Calculations on zirconium(III) chloride (ZrCl3) (No. 167) with r2SCAN, from the optical spectrum yield an ωp,intra of 2.72 eV.

Calculations on Na7InS3 (No. 139) with r2SCAN+rVV10, from the optical spectrum yield an ωp,intra of 3.01 eV.

Calculations on Sr4In3Ge4 (C2/m) with r2SCAN, from the optical spectrum yield an ωp,intra of 2.63 eV.

Calculations on YAgSn (No. 186) with r2SCAN, from the optical spectrum yield an ωp,intra of 1.81 eV.